Computed values

compound  symmetry  functional  calculated E_gap [eV]
HfTiCN  R3m, no. 160  LDA  0.0